DFT results

Q: What does HSE06+D3 give for Bi4Sb2Se4Te5 (Cm)?
A: The lattice constant a is 20.62 Å, the lattice constant b is 4.231 Å, the lattice constant c is 14.01 Å, the density is 7.111 g/cm³, the mean distance to the nearest neighbour is 2.907 Å and the β of the conventional cell is 129.0 °.